With rev-vdW-DF2, we obtain for the reaction CH* → C* + H* on Al/Cu-terminated θ-CuAl2(101) (remark: not checked against measurements; the surface itself rearranges) a reaction energy (each species adsorbed separately) of 0.30 eV.

With GGA-PBEsol, we obtain for the band of the antisymmetric C-H stretch of CH3 bonded to three Ru (4 modes per cell) at the reacting site before the step AlMe2* → AlMe* + Me* (earlier: AlMe3 monomer dissociates at its bond to Me) on clean Ru(0001) (slab model with a cell area of 1.0 nm²) (remark: such values missed their lab check in r2SCAN+rVV10; one Me had left the Al atom beforehand, which the equation doesn't show; other bonds also changed, which the equation doesn't show) a harmonic wavenumber (intensity-weighted mean) of 2702 cm-1.

Calculations on the band of the C-C stretch of CH2 bonded to two C (mixed with the bend of CH bonded to two C and Ir; 2 modes per cell) at the reacting site after the step O-H* + Ir(MeCp)(chd) → O-Ir(chd)* + MeCpH (chd = 1,3-cyclohexadiene) on OH-terminated α-cristobalite SiO<sub>2</sub>(101) with 4.9 single Si-OH groups per nm² (slab model with a cell area of 1.6 nm²) with rev-vdW-DF2 (remark: the product may have lower forms) yield a mean length of the stretching bonds of 1.522 Å.

With r2SCAN ΔSCF, we obtain for the nearest metal to an H on metal at interstitial H (charge -1) in amorphous 1:3:2 indium-gallium-zinc oxide (remark: not checked against measurements; a learned potential made the glass; some sites aren't minima in HSE06; some sites include a lasting rearrangement of the glass; most sites probably have a lower form) a scatter (1σ) of the core-level Zn 2p binding-energy shift (over 14 sites where that is Zn) of 0.22 eV.

Calculations on Mg on Al's site next to N on O's site in α-Al2O3 (R-3c) (charge 0, spin 1, about C1 symmetry) with PBEsol on HSE06 geometries yield a net spin on all the Al atoms of 0.03 electrons, a net spin on all the Mg atoms of 0.02 electrons, a net spin on all the N atoms of 1.42 electrons and a net spin on all the O atoms of 0.53 electrons.

With r2SCAN+rVV10//rev-vdW-DF2, we obtain for the reaction HBr* → Br* + H* on Si-terminated HfSi(210) (axes b < c < a) (remark: the same calculation in rev-vdW-DF2 missed its lab check; the saddle is mainly another motion than the bond's breaking) an activation barrier from the adsorbed reactant of 0.02 eV and an energy of the transition state relative to the gas-phase reactant of -0.63 eV.

With r2SCAN-D4/SMD//B3LYP-D4, we obtain for Si–N bond cleavage in the silicon nitride cluster model Si(NH<sub>2</sub>)(OH)<sub>2</sub>-NH<sub>2</sub> by HF with H<sub>3</sub>PO<sub>4</sub> in aqueous solution (explicit solvation by 3 extra waters, 1 molar etchant in preassociated form, associative channel) (remark: this method missed its lab check; the change with temperature is unreliable; ωB97M-V's Si-N barriers are far below those from measured etch rates) a log10 of the Eyring rate per bond in s⁻¹ (80 °C, 1 mol/L of preassociated etchant) of 4.5 and a log10 of the Eyring rate per bond in s⁻¹ (160 °C, 1 mol/L of preassociated etchant) of 6.2.

Calculations on In_P near the pseudomorphic In<sub>0.5</sub>Ga<sub>0.5</sub>As/InP(001) heterointerface (2.1 Å into the InP from interface 1, site bonded to 4 In) with HSE (remark: one site in one model) yield a net spin moment (charge state 0) of 0.00 μB, a length of the In atom's shortest bond, to In (charge state 0) of 2.677 Å and an intrinsic atomic orbital (IAO) charge of the In atom (charge state 0) of -0.17 e.

With r2SCAN+rVV10, we obtain for a loss peak (mostly the Si-H stretch of SiH bonded to three Si; the higher in wavenumber of 2 such) in the infrared difference spectrum (after less before, reacting groups only, field normal to the surface, 20 cm-1 line width) of the step SiH2CH3* → SiH* + CH4(g) (at two bonded surface atoms (Si-SiH2CH3 and Si-H)) on otherwise H-covered Si(110) (1.3 nm² cell) (remark: not checked against measurements; the product may have lower forms) an infrared intensity lost (per cell, as that of one line of the same height) of 1.8 km/mol.

Calculations on vacancy-assisted In migration in tantalum(IV) carbide (TaC) (Fm-3m, cubic) (replacing carbon, with a carbon-site vacancy as its partner) with RPBE on r2SCAN geometries (remark: the same calculation in r2SCAN missed its lab check) yield an activation energy of diffusion at a fixed vacancy concentration of 2.69 eV.

With HSE06 ΔSCF on r2SCAN+rVV10 geometries, we obtain for a Si atom (in C3H7Cl2Si; bonded to C and 2 Cl, and to O of the surface) of reacted Si(nPr)Cl3 (split into C3H7Cl2Si (on Cu and O) and Cl (on Cu)) on clean (111)-oriented Cu<sub>2</sub>O surface (surface coverage 0.81 nm⁻²) (remark: not checked against measurements; another termination may be more stable; the surface is metastable, as it has a lower form; includes a rearrangement of the slab; other products may be lower; less sure, as electrons probably drifted into a level that the hole pulls down) a core-level Si 2p3/2 binding-energy shift (relative to Si bonded to C and 3 Cl in gaseous Si(nPr)Cl3) of -0.97 eV.

Calculations on the gas-phase dissociative electron attachment e⁻ + GaMe3(py) → GaMe3⁻ + pyridine (py: pyridine) with PBE0-D3(BJ)//ωB97X-D3(BJ) (remark: not checked against measurements) yield a thermochemical threshold energy at 0 K of 0.89 eV.

Calculations on interstitial B (B<sub>i</sub>) diffusion in tungsten monocarbide (WC) (P-6m2, hexagonal) (in-plane (001) diffusion, fastest direction, B kicking out C, 1 bar B<sub>2</sub>H<sub>6</sub> / 1 bar H<sub>2</sub>, dilute-solution limit without compound formation) with PBEsol + harmonic transition-state theory on rescaled r2SCAN geometries and vibrations (remark: not checked against measurements; a lower path may have been missed) yield a log10 of the permeability in atoms/(m s) (100 °C) of -39.1.

With r²SCAN, we obtain for a Zn atom (bonded to 4 O; 3.66 Å from the defect) at an O vacancy holding one H (charge -1; as H on metal; the missing O was bonded to 3 In and 1 Zn; nearest metals In at 2.1 Å, In at 2.1 Å, Zn at 2.2 Å, In at 2.6 Å and Zn at 3.7 Å) in amorphous 10:1:1 indium-gallium-zinc oxide (remark: not checked against measurements; a learned potential made the glass; it may ionize in a larger cell; metals trap two of the electrons, and in HSE06 such forms are almost never as stable as charge +1; without the cell's charged background, about 0.2 eV higher per unit of positive charge; with the core hole its sign may differ) an initial-state Zn 1s binding-energy shift (relative to its element's mean in the defect-free film) of 0.23 eV and an initial-state Zn 1s binding-energy shift (relative to the same atom without the defect) of -0.09 eV.

Calculations on Vac<sub>Ta</sub>-mediated Zn<sub>Ta</sub> diffusion in elemental tantalum (Ta) (Im-3m, cubic) (path: the lowest for long-range travel) with r²SCAN (remark: a rival form or path lies close; the same calculation in PBEsol missed its lab check) yield a lowest principal value of the saddle's elastic dipole less the ground state's orientation average (positive if it expands the crystal) of -2.7 eV, a middle principal value of the saddle's elastic dipole less the ground state's orientation average (positive if it expands the crystal) of 1.7 eV and a highest principal value of the saddle's elastic dipole less the ground state's orientation average (positive if it expands the crystal) of 2.2 eV.

With harmonic transition-state theory on rev-vdW-DF2, we obtain for CH<sub>2</sub>CHCH<sub>2</sub>O(ads) → CH<sub>2</sub>CHCH<sub>2</sub>(ads) + O(ads) on the Ni(111) surface (remark: this method missed its lab check on barriers) a log10 of the forward rate constant in s⁻¹ (200 °C) of 8.5, a log10 of the forward rate constant in s⁻¹ (300 °C) of 9.3, a log10 of the forward rate constant in s⁻¹ (400 °C) of 9.9 and a log10 of the backward rate constant in s⁻¹ (300 °C, per site at unit coverages) of 2.4.

With harmonic transition-state theory on optB88-vdW//rev-vdW-DF2, we obtain for the reaction Rh(CH2CHCHCH2)(Cp)* + O* → Rh(cyclo[CCHCHCHCH])(CH2CHCHCH2)* + OH* on Rh(100) (remark: the same calculation in rev-vdW-DF2 missed its lab check on barriers; an adsorbate's ring lies on the surface, and has nearly left its metal; a lower path, on which other bonds change too, may exist) a log10 of the forward rate constant in s⁻¹ (200 °C, per site at unit coverages) of -5.0, a log10 of the forward rate constant in s⁻¹ (300 °C, per site at unit coverages) of -1.9, a log10 of the forward rate constant in s⁻¹ (400 °C, per site at unit coverages) of 0.2 and a log10 of the backward rate constant in s⁻¹ (300 °C, per site at unit coverages) of -8.2.

Calculations on a Zn atom (bonded to 3 O and 1 H; to 4 O without the defect; 1.93 Å from the defect) at an O vacancy holding one H (charge -1; as H on metal; the missing O was bonded to 1 Ga and 2 Zn; nearest metals Ga at 1.8 Å, Zn at 1.9 Å, Zn at 2.5 Å, Ga at 2.9 Å and Zn at 3.4 Å) in amorphous 1:3:6 indium-gallium-zinc oxide with HSE06 on r2SCAN geometries (remark: such values missed their lab check; a learned potential made the glass; it may ionize in a larger cell; metals trap two of the electrons, and in HSE06 such forms are almost never as stable as charge +1) yield a quadrupole coupling C_Q of ⁶⁷Zn of 31.4 MHz.

Calculations on an F atom (bonded to Si; one of 2 alike) of intact adsorbed SiF2 on clean Cu(111) (surface coverage 1.14 nm⁻²) with RPBE ΔSCF on r2SCAN+rVV10 geometries (remark: not checked against measurements) yield a core-level F 1s binding-energy shift (relative to F bonded to Si in gaseous SiF2, after adding the adsorbate-free surface's work function) of -2.97 eV.

Calculations on interstitial Cr in rhombohedral BaTiO3 (R3m) with DD-RSH-CAM (remark: a lower state may be missing; a further charge may be stable; this method missed its lab check) yield a highest stable charge of 6 e and a lowest stable charge of 0.00 e.

With HSE, we obtain for a Sc atom occupying a Hf lattice site paired with an Y atom occupying a Hf lattice site in hafnium zirconate (HfZrO<sub>4</sub>) (Pc, monoclinic) (ordered alloy, ground-state structure in each charge state) (remark: not checked against measurements) a relaxation volume (charge 0) of 12.2 Å³, a slope of the formation energy with tensile biaxial strain in the (001) plane (charge 0) of -166 meV/% and a slope of the formation energy with tensile strain under uniaxial stress along [100] (charge 0) of -7 meV/%.

With r2SCAN ΔSCF on r2SCAN+rVV10 geometries, we obtain for a surface O atom (bonded to H and 2 Hf, and to Hf of the adsorbate; 0.2 Å above the adsorbate-free surface's top heavy atom) beside intact adsorbed HfCp(NMe2)3 on hydroxylated monoclinic HfO2(001), with 7.6 bridging OH per nm² (coverage 0.95 per nm²) (remark: its lab check passed, but had no case like this; partly dissociated, with a bond stretched by over 18%; at best metastable, as a reacted form is lower) a core-level O 1s binding energy (from the vacuum level of the adsorbate-free surface, calibrated to one measured line) of 536.75 eV, a core-level O 1s binding-energy shift (relative to the substrate's own line) of 1.45 eV, an initial-state part of the O 1s shift (relative to the substrate's own line) of 0.68 eV and a final-state (screening) part of the O 1s shift (relative to the substrate's own line) of 0.77 eV.

Calculations on a recoiling As atom in InGaAs2 (CuAu-ordered zinc blende structure, bonded to 2 Ga and 2 In, 144-atom cell at 0 K, kicked about 3° off [-1-1-1], 2° from pointing at a bonded neighbour, on a line that passes 0.1 Å from the In atom 2.6 Å ahead, one trajectory after a recoil of 11.9 eV) with r²SCAN (remark: not checked against measurements) yield an energy stored in the relaxed damage of 4.80 eV.

With r2SCAN+rVV10, we obtain for the reaction WF6 → WF5* + F* (dissociative adsorption) on GaN(10-10) surface without adsorbates (0.99 nm² simulation cell) (remark: not checked against measurements) an adsorption energy before reaction (negative if bound) of -2.60 eV and a reaction energy (from the separated reactants to the product) of -2.49 eV.